[ωB97M-V//r2SCAN+rVV10] SiMe3(NHSiMe3) adsorbed on α-quartz SiO2(0001) with 9.7 geminal silanols per nm², coverage 0.70 per nm², intact (remark: the same calculation in r2SCAN+rVV10 missed its lab check): adsorption energy E_ads (negative = exothermic) = -0.73 eV